r²SCAN+D4 run on AlZn2AgS3O in Cm, No. 8 finished: mean electron mass = 0.23 m_e
BEEF-vdW run on SnLi2GeSe4 in Cm, No. 8 finished: mean electron mass = 0.46 m_e